{"compound": "Si(001)–SiO₂ interface", "system": "O atom (bonded to 2 Si at 1.57 to 1.80 Å with an angle of 144°; 3.6 Å from the defect's centre; 3.1 Å into the amorphous SiO2 from the interface) at an O dangling bond (backed by one Si) (charge -1; 4.0 Å into the amorphous SiO2 from the interface) in a stack", "method": "r2SCAN ΔSCF on HSE06 geometries", "remark": "atoms' shifts narrowly missed their lab check; one small model of the interface", "XPS binding-energy shift of O 1s from the same atom's defect-free value [eV]": -2.46}
{"compound": "bilayer of a-Al₂O₃ on top of a-InGaZn₄O₇", "system": "O atom (bonded to 3 Al at 1.79 to 1.87 Å; 2.1 Å from the defect's centre; 2.0 Å into the amorphous Al2O3 from the interface) at an O vacancy with added 2 H (charge +2; 1.2 Å into the amorphous Al2O3 from the interface) in a stack", "method": "HSE06 ΔSCF", "remark": "atoms' shifts narrowly missed their lab check; one small model of the interface; includes a wider rearrangement of the stack; includes this model's interface dipole", "ΔBE(O 1s) vs. the interior mean of defect-free amorphous InGaZn₄O₇ [eV]": 0.89}
{"compound": "SiO2 on relaxed Si0.5Ge0.5(001)", "system": "O atom (bonded to 2 Si at 1.62 to 1.68 Å with an angle of 117°; 3.1 Å from the defect's centre; 0.4 Å into the amorphous SiO2 from the interface) at a Ge dangling bond (backed by two Si and one Ge) (charge 0; spin moment 1 μB; 1.4 Å into the Si0.5Ge0.5 from the interface) in a stack", "method": "PBEsol ΔSCF on HSE06 geometries", "remark": "atoms' shifts narrowly missed their lab check; one small model of the interface; the alloy is an ordered stand-in; the mean of any spin-split line", "XPS binding-energy shift of O 1s from the same atom's defect-free value [eV]": -0.04}
{"compound": "Ru/a-Al₂O₃/Ru junction with (0001)-oriented electrodes", "system": "O atom (bonded to 3 Al at 1.74 to 1.85 Å; 3.5 Å into the amorphous Al2O3 from the electrode's outer plane) in a stack", "method": "r2SCAN ΔSCF", "remark": "atoms' shifts narrowly missed their lab check; one small model of the interface; the stack has a lower, rebuilt form; the shift's zero is unsure by a few tenths of an eV", "O 1s core-electron binding energy shift (ΔCEBE), zeroed at the mean for amorphous Al₂O₃ lying 3 to 5.5 Å from the metal [eV]": -0.04}
{"compound": "amorphous ternary oxide containing indium and gallium in a mole ratio of 2 to 1", "system": "O atom (neighbours Ga at 1.94 Å (which has 5 O), In at 2.01 Å (5 O), In at 2.06 Å (4 O); 3.83 Å from the defect) at interstitial H (charge -1; as H on metal; nearest metals In at 1.9 Å, In at 1.9 Å, In at 2.8 Å, In at 3.0 Å and In at 3.3 Å)", "method": "LAK ΔSCF on r2SCAN geometries", "remark": "not checked against measurements; a learned potential made the glass; usually not the lowest form at this charge; includes a lasting rearrangement of the glass; without the cell's charged background, about 0.2 eV higher per unit of positive charge", "EB(O 1s) − ⟨EB(O 1s, defect-free film)⟩ [eV]": -0.35}
{"compound": "bilayer of a-HfO₂ on top of a-Al₂O₃", "system": "O atom (bonded to 3 Hf at 2.03 to 2.24 Å; 1.8 Å from the defect's centre; 2.5 Å into the amorphous HfO2 from the interface) at an O vacancy (charge +1; spin moment 1 μB; 4.1 Å into the amorphous HfO2 from the interface) in a stack", "method": "r2SCAN ΔSCF on HSE06 geometries", "remark": "atoms' shifts narrowly missed their lab check; one small model of the interface; the mean of any spin-split line; includes a wider rearrangement of the stack", "XPS binding-energy shift of O 1s from the same atom's defect-free value [eV]": 0.38}
{"compound": "α-Al2O3", "space_group": "R-3c", "system": "As on O's site, charge +1, atom: O with 3 Al at 1.87 to 2.16 Å and 1 As at 1.98 Å, 2.0 Å from the defect", "method": "r2SCAN ΔSCF", "remark": "such values missed their lab check", "O 1s core-electron binding energy shift (ΔCEBE) relative to the pristine lattice [eV]": 0.66, "initial-state term of ΔEB(O 1s) (defective minus perfect crystal) [eV]": 1.50, "final-state contribution to the O 1s core-level shift relative to the perfect crystal [eV]": -0.84}
{"compound": "InGaZnO₄ quenched into the amorphous state at 270 K ps⁻¹", "system": "O atom (of a hydroxyl; neighbours Zn at 1.97 Å (which has 5 O), In at 2.13 Å (6 O); H at 0.984 Å; 0.98 Å from the defect) at interstitial H (charge +1; as a hydroxyl; nearest metals Zn at 2.3 Å, In at 2.6 Å, Ga at 2.6 Å, Zn at 2.7 Å and In at 3.0 Å)", "method": "LAK ΔSCF on r2SCAN geometries", "remark": "a learned potential made the glass; without the cell's charged background, about 0.2 eV higher per unit of positive charge", "EB(O 1s) − ⟨EB(O 1s, defect-free film)⟩ [eV]": 0.46}
{"compound": "SiO₂ on strained Si₀.₇₅Ge₀.₂₅(110) lattice-matched in plane to Si", "system": "O atom (bonded to 3 Si at 1.77 to 1.81 Å; 1.8 Å from the defect's centre; 3.7 Å into the amorphous SiO2 from the interface) at a Si dangling bond (backed by three O) (charge +1; 4.0 Å into the amorphous SiO2 from the interface) in a stack", "method": "HSE06 ΔSCF", "remark": "atoms' shifts narrowly missed their lab check; one small model of the interface; atoms move off their sites", "XPS binding-energy shift of O 1s from the same atom's defect-free value [eV]": 2.84}
{"compound": "hydroxylated hexagonal La₂O₃(0001) (10.0 OH/nm²)", "system": "O atom (in ClMoO2; bonded to Mo) of the adsorbed product of the step O-H* + MoO2Cl2 → O-MoO2Cl* + HCl, surface coverage 0.83 nm⁻²", "method": "HSE06 ΔSCF on r2SCAN+rVV10 geometries", "remark": "not checked against measurements; one of several forms of this termination; the surface is metastable, as it has a lower form; the product may have lower forms; a little less sure, as it converged slowly", "O 1s binding energy shift relative to O bonded to Mo in gas-phase MoO₂Cl₂ [eV]": -3.81}
{"compound": "amorphous ternary oxide containing indium and gallium in a mole ratio of 3 to 1", "system": "O atom (of a hydroxyl; neighbours In at 2.21 Å (which has 6 O), In at 2.25 Å (6 O), In at 2.41 Å (7 O); H at 0.973 Å; 0.97 Å from the defect) at interstitial H (charge +1; as a hydroxyl; nearest metals In at 2.7 Å, In at 2.8 Å, In at 2.8 Å, Ga at 3.0 Å and In at 3.2 Å)", "method": "HSE06 ΔSCF on r2SCAN geometries", "remark": "a learned potential made the glass; includes a lasting rearrangement of the glass; without the cell's charged background, about 0.2 eV higher per unit of positive charge", "EB(O 1s) − ⟨EB(O 1s, defect-free film)⟩ [eV]": 1.44}
{"compound": "bare TiSi₂ (001) substrate (C54 phase)", "system": "O atom (bonded to H, and to Ti of the surface) of intact adsorbed OH, surface coverage 0.64 nm⁻²", "method": "RPBE ΔSCF on r2SCAN+rVV10 geometries", "remark": "not checked against measurements; the thin slab distorts; the surface is metastable, as it has a lower form", "EB(O 1s) + Φ(adsorbate-free surface) − EB(O 1s of O bonded to 2 H in gas-phase H₂O) [eV]": -5.32}
{"compound": "uncovered (111) face of CoSi₂ with a terminal silicon–cobalt–silicon trilayer", "system": "O atom (bonded to C and Si) of intact adsorbed Si(OEt)4, surface coverage 0.91 nm⁻²", "method": "PBEsol ΔSCF on r2SCAN+rVV10 geometries", "remark": "not checked against measurements; the hole is probably overscreened in this small cell", "core-level O 1s binding-energy shift (relative to O bonded to C and Si in gaseous Si(OEt)4, after adding the adsorbate-free surface's work function) [eV]": 0.06}
{"compound": "dehydrated amorphous SiO₂ with strained, exposed Si sites and 1.4 free OH/nm²", "system": "O atom (in CH3O; bonded to C, and to Si of the surface; accepting an H bond from O) of reacted Hf(OMe)4 (split into C3H9HfO3 (on O and Si) and CH3O (on Si)), surface coverage 0.69 nm⁻²", "method": "PBEsol ΔSCF on r2SCAN+rVV10 geometries", "remark": "not checked against measurements; one small patch, and a learned potential made the glass; the surface is metastable, as it has a lower form; other products may be lower", "ΔBE(O 1s) vs. O bonded to C and Hf in Hf(OMe)4(g) [eV]": 1.09}
{"compound": "amorphous phase of In-Ga-Zn-O with 3:1:2 cation stoichiometry", "system": "O atom (of a hydroxyl; neighbours In at 2.17 Å (which has 5 O), In at 2.29 Å (5 O), In at 2.38 Å (5 O); H at 0.972 Å; 0.97 Å from the defect) at an O vacancy holding two H (charge +2; as one H on metal and a hydroxyl; the missing O was bonded to 4 In; nearest metals In at 2.0 Å, In at 2.2 Å, In at 2.3 Å, In at 2.5 Å and Ga at 3.5 Å)", "method": "r2SCAN ΔSCF", "remark": "a learned potential made the glass; includes a lasting rearrangement of the glass; without the cell's charged background, about 0.2 eV higher per unit of positive charge", "EB(O 1s) − ⟨EB(O 1s, defect-free film)⟩ [eV]": 2.10}
{"compound": "bare NiAl(110)", "system": "O atom (bonded to 2 Al and Ni of the surface) of adsorbed atomic O, coverage 1.08 per nm²", "method": "PBEsol ΔSCF on r2SCAN+rVV10 geometries", "remark": "not checked against measurements", "EB(O 1s) + Φ(adsorbate-free surface) − EB(O 1s of O bonded to 2 H in gas-phase H₂O) [eV]": -5.16}
{"compound": "amorphous HfO2 on amorphous SiO2", "system": "O atom (bonded to 3 Hf at 2.02 to 2.11 Å; 2.0 Å from the defect's centre; 3.4 Å into the amorphous HfO2 from the interface) at an O vacancy (charge +1; spin moment 1 μB; 2.7 Å into the amorphous HfO2 from the interface) in a stack", "method": "r2SCAN ΔSCF on HSE06 geometries", "remark": "atoms' shifts narrowly missed their lab check; one small model of the interface; the mean of any spin-split line; includes a wider rearrangement of the stack", "ΔBE(O 1s) vs. the interior mean of defect-free amorphous HfO₂ [eV]": 0.53}
{"compound": "hydroxyl-covered monoclinic ZrO₂(1̄11) with a bridging OH density of 4.5 × 10¹⁴ cm⁻²", "system": "O atom (in C9H17N2O3Zr; bonded to O and C; one of 2 alike) of the adsorbed product of the step O-Zr(C5H5)(NMe2)2* + O3 → O-Zr(NMe2)2(C5H5O3)* (earlier: ZrCp(NMe2)3 binds at O-H and loses NMe2 as HNMe2), surface coverage 0.75 nm⁻²", "method": "PBEsol ΔSCF on r2SCAN+rVV10 geometries", "remark": "not checked against measurements; the product may have lower forms; less sure, as electrons probably drifted into a level that the hole pulls down", "ΔEB(O 1s) relative to O-bound O in O₃ gas [eV]": -3.65}
{"compound": "hydroxylated monoclinic HfO2(-111), with 2.3 terminal OH and 2.3 bridging OH per nm²", "system": "O atom (in C12H15HfO; bonded to H and Hf, and to Hf of the surface; donating an H bond to O) of the adsorbed product of the step O-Hf(MeCp)2(OMe)* + H2O → O-Hf(MeCp)2(OH)* + MeOH (earlier: Hf(MeCp)2Me(OMe) binds at O-H and loses Me as CH4), coverage 0.76 per nm²", "method": "PBEsol ΔSCF on r2SCAN+rVV10 geometries", "remark": "not checked against measurements; the product may have lower forms", "shift in O 1s core ionisation energy relative to oxygen attached to 2 H in H₂O gas [eV]": -2.96}
{"compound": "amorphous ternary oxide containing indium and gallium in a mole ratio of 1 to 1", "system": "O atom (neighbours Ga at 1.86 Å (which has 5 O), In at 2.10 Å (5 O), In at 2.17 Å (6 O), Ga at 2.31 Å (5 O)), quenched sample no. 2, free of defects", "method": "LAK ΔSCF on r2SCAN geometries", "remark": "not checked against measurements; a learned potential made the glass", "EB(O 1s) − ⟨EB(O 1s, defect-free film)⟩ [eV]": 0.02}
{"compound": "CaF₂", "space_group": "Fm3̄m, No. 225", "system": "O–O complex (O_F–O_F), charge 0, atom: O with 1 O at 1.54 Å and 4 Ca at 2.26 to 2.66 Å, part of the defect", "method": "HSE06 ΔSCF on r2SCAN geometries", "remark": "such values missed their lab check", "O 1s BE shift referenced to the oxygen-on-fluorine defect with charge -1 [eV]": 4.04}
{"compound": "bilayer of a-Al₂O₃ on top of a-InGaZnO₄", "system": "O atom (bonded to 1 H at 0.97 Å, 1 Al at 1.94 Å and 1 Ga at 1.95 Å; bonded to the added H; 0.8 Å into the amorphous InGaZnO4 from the interface) at a Ga vacancy with added 2 H (charge +1; 2.0 Å into the amorphous InGaZnO4 from the interface) in a stack", "method": "r2SCAN ΔSCF on HSE06 geometries", "remark": "atoms' shifts narrowly missed their lab check; one small model of the interface; includes a wider rearrangement of the stack; a lower structure may be missing", "XPS binding-energy shift of O 1s from the same atom's defect-free value [eV]": 1.68}
{"compound": "bilayer of a-ZrO₂ on top of a-Al₂O₃", "system": "O atom (bonded to 3 Al at 1.77 to 1.80 Å; 4.7 Å from the defect's centre; 3.4 Å into the amorphous Al2O3 from the interface) at an O vacancy (charge 0; 5.2 Å into the amorphous Al2O3 from the interface) in a stack", "method": "HSE06 ΔSCF", "remark": "atoms' shifts narrowly missed their lab check; one small model of the interface; includes this model's interface dipole", "ΔBE(O 1s) vs. the interior mean of defect-free amorphous ZrO₂ [eV]": 0.74}
{"compound": "Si(001)–Al₂O₃ interface", "system": "O atom (bonded to 3 Al at 1.76 to 1.85 Å; 6.7 Å into the amorphous Al2O3 from the interface) in a stack", "method": "PBEsol ΔSCF on HSE06 geometries", "remark": "atoms' shifts narrowly missed their lab check; one small model of the interface", "ΔEB(O 1s) referenced to the average line position inside the a-Al₂O₃ layer [eV]": 0.14, "initial-state component of the oxygen 1s chemical shift from the mean peak position inside the amorphous Al₂O₃ [eV]": -0.01, "final-state (relaxation) component of the O 1s chemical shift referenced to the mean peak position inside the amorphous Al₂O₃ [eV]": 0.15}